Simulation summary

polar o-HfO₂ with 18.8% of the cations replaced by Ti, fully relaxed, one Hf₂₆Ti₆O₆₄ SQS, uniform switching through the tetragonal P4_2/nmc structure by r2SCAN+rVV10 (remark: the tetragonal structure is distorted) -> average volume per cation in the transition-state structure 32.76 Å3, calculated E_gap (at the transition state) 3.25 eV
non-crystalline Ga-Zn oxide of metal composition Ga:Zn = 5:1, Zn atom (bonded to 5 O at 1.95 to 2.14 Å), defect-free, melt-quenched sample 2 by HSE06 on r2SCAN geometries (remark: such values missed their lab check; a learned potential made the glass) -> ⁶⁷Zn quadrupole coupling C_Q (eQV_zz/h) 27.6 MHz
amorphous Ta2O5 with 4.7 OH per nm², reaction [C2H3O2]H* + HfCl4 → [C2H3O2]HfCl3* + HCl at a full inhibitor layer of acetic acid (bound by AcOH + OH* → C2H3O2* + H2O; 3.9 per nm²), 1.27 nm² cell by r2SCAN+rVV10 (remark: an unconfirmed saddle; one patch of a glass that a learned potential made; the slab has a lower form) -> net Bader charge of the reacting H atom at the TS 0.51 e, net Bader charge of the reacting O atom at the TS -1.26 e, net Bader charge of the reacting Hf atom at the TS 2.56 e, net Bader charge of the reacting Cl atom at the TS -0.53 e
Ge(110) surface with its remaining dangling bonds terminated by H, reaction GeH3CH3(g) → GeH2CH3* + H* (dissociative adsorption) at two bonded surface atoms (bare Ge and bare Ge), 1.36 nm² supercell by HSE06-D3(BJ)//r2SCAN+rVV10 with a ωB97M-V cluster correction (remark: not checked against measurements) -> reactant adsorption energy (negative if bound) -0.52 eV, product energy referenced to the separated reactants -1.84 eV
solid Ir(C11H18P)(CO) (C11H18P has SMILES CCP(CC)CCc1cc[cH-]c1), molecular crystal, space group Pna21, 4 formula units per primitive cell, hypothetical packing copied from the Rh analogue by rev-vdW-DF2 (remark: this method missed its lab check on differences between like compounds; this functional's sublimation energies depend on the pseudopotentials) -> electronic sublimation energy (no vibrational corrections) 120.5 kJ/mol, latent heat of sublimation at 298 K, estimated by subtracting 2RT from the static energy 115.5 kJ/mol, negative of the intermolecular lattice energy 130.0 kJ/mol, ΔE_relax (isolated molecule, crystal geometry → optimized geometry) -9.5 kJ/mol
an isolated pair of neutral H and I atoms, lowest electronic state found, relative to the separate atoms by scalar-relativistic Hartree-Fock (remark: not checked against measurements) -> pair interaction energy at an interatomic distance of 0.05 Å 9858.9 eV, pair interaction energy at an interatomic distance of 0.07 Å 6151.4 eV, pair interaction energy at an interatomic distance of 0.1 Å 3568.6 eV, pair interaction energy at an interatomic distance of 0.125 Å 2469.8 eV, pair interaction energy at an interatomic distance of 0.15 Å 1806.1 eV, pair interaction energy at an interatomic distance of 0.2 Å 1081.2 eV
surface reaction CH₂CHCH* → CHCHCH* + H* on the Si-terminated PtSi(011) surface (axes b < a < c) by RPBE//rev-vdW-DF2 (remark: not checked against measurements) -> energy change of the surface reaction, each species adsorbed on its own 0.39 eV
amorphous In-Ga-Zn-O (In:Ga:Zn = 1:1:4), O atom (bonded to 1 In and 3 Zn; 2.29 Å from the defect) at interstitial H (charge +1; as a hydroxyl; nearest metals Zn at 2.3 Å, Zn at 2.4 Å, Zn at 2.5 Å, Zn at 2.6 Å and In at 2.7 Å) by LAK on r2SCAN geometries (remark: such values missed their lab check; a learned potential made the glass; the sign means little, as η is near 1) -> ¹⁷O C_Q 2.36 MHz
OSiO* → SiO* + O* on the Si-terminated TaSi₂(10-12) surface by rev-vdW-DF2 (remark: this method missed its lab check) -> activation energy from the adsorbed reactant 0.52 eV
adsorbed OH on Si-terminated IrSi(011), with lattice axes ordered b < a < c, supercell area of 1.57 nm² by rev-vdW-DF2 (remark: not checked against measurements; the surface itself rearranges; lies above a mixture of thinner and denser layers in rev-vdW-DF2; the thin slab's top layer has slid) -> mean formation energy per adsorbate at 15.3 per nm², against H₂O(g) and H₂(g) -0.46 eV
amorphous In-Ga-Zn-O (In:Ga:Zn = 3:1:1), O atom (neighbours In at 2.01 Å (which has 5 O), In at 2.07 Å (5 O), In at 2.08 Å (6 O); 2.83 Å from the defect) at an O vacancy (charge 0; the missing O was bonded to 3 In; nearest metals In at 1.7 Å, In at 1.8 Å, In at 2.2 Å, In at 3.2 Å and Ga at 3.6 Å) by LAK with a full core hole on r2SCAN geometries (remark: such values missed their lab check; a learned potential made the glass) -> defect-induced shift of the same atom's O K-edge onset -0.37 eV, ΔE_centroid (O K-edge XAS, relative to the same atom without the defect) 0.05 eV
amorphous Ga-Zn oxide (Ga:Zn = 1:1), O atom (bonded to 2 Ga and 1 Zn; 2.93 Å from the defect) at interstitial H (charge -1; as H on metal; nearest metals Ga at 1.6 Å, Zn at 2.4 Å, Ga at 3.0 Å, Ga at 3.2 Å and Zn at 3.3 Å) by r2SCAN meta-GGA (remark: such values missed their lab check; a learned potential made the glass; usually not the lowest form at this charge) -> ¹⁷O C_Q 5.01 MHz, EFG asymmetry parameter η 0.46